Calculated properties

Crystal  Space group  System  Method  Remark  Result
monoclinic HfO2  P21/c  substitutional Mg on the Hf site neighboring the O vacancy (MgHf–VO), oxygen site having 3 hafnium neighbours, mean distance 2.08 Å, excess of spin-up over spin-down worth 1 μB at charge -1 and 0 μB at charge -2, charge -2 relaxed to a metastable form  HSE06 + one-dimensional multiphonon theory  such values missed their lab check badly, and real capture can be far faster  direct multiphonon electron capture cross-section at 300 K, charge state -1 1.2e-17 cm²; direct multiphonon electron capture cross-section at 150 K, charge state -1 2.8e-18 cm²; direct multiphonon electron capture cross-section at 450 K, charge state -1 2.3e-17 cm²; nonradiative electron capture coefficient at 300 K, direct multiphonon emission, for a center initially in charge state -1 1.1e-10 cm³/s; activation energy of the electron capture cross-section near 300 K, charge state -1 0.05 eV
Zn(C2H5)2* + WCl5* → Zn(C2H5)2Cl* + WCl4* on W(110)  -  -  RPBE//rev-vdW-DF2  only an estimate, as no saddle converged  E_act vs. separately adsorbed reactants 0.59 eV
NH2/NH-terminated β-Si3N4(0001) (6.0 and 6.0 nm⁻², respectively)  -  reaction N-H* + As(NMe2)3 → N-As(NMe2)2* + HNMe2 (first ligand exchange), in-plane supercell area of 1.50 nm²  rev-vdW-DF2//r2SCAN+rVV10  not checked against measurements  energy change on reactant adsorption (adsorbed minus separated) -0.53 eV; ΔE_rxn (separated reactants → separated products) -0.39 eV; reaction energy ΔE_r before product desorption, referenced to the separated reactants 0.54 eV
hydroxylated α-cristobalite SiO2(101) (single silanols, 4.9 OH/nm²)  -  reaction O-H* + BCl3 + H2O → O-BCl2* + HCl + H2O (first ligand exchange), in-plane supercell area of 1.63 nm²  HSE06-D3(BJ)//r2SCAN+rVV10  not checked against measurements  co-adsorption energy, both molecules, before reaction (negative = bound) -1.58 eV; ΔE_rxn (separated reactants → separated products) -0.68 eV; ΔE from infinitely separated reactants to infinitely separated products for the best of the sites tested -0.71 eV; reaction energy ΔE_r before product desorption, referenced to the separated reactants -1.42 eV; product desorption energy, both gaseous products 0.74 eV
Cr diffusion along the (10-12)[1-210] symmetric tilt grain boundary in hcp Ru  -  -  RPBE  the same calculation in r2SCAN missed its lab check  segregation energy relative to the most stable site in bulk Ru (negative = favourable) -0.45 eV
unsupported monoclinic θ-Al2O3(001) film (C2/m, 6 cation layers)  -  1 × (O → 2 Cl) on every face per 34 Å² cell, 2×1 surface cell, indices w.r.t. the 11.8 × 2.9 × 5.6 Å cell  r2SCAN on r2SCAN+rVV10 geometries  not checked against measurements  reaction energy ΔE_r of the pristine film with HCl, releasing H2O, per O replaced by 2 Cl (negative if favourable) -1.920 eV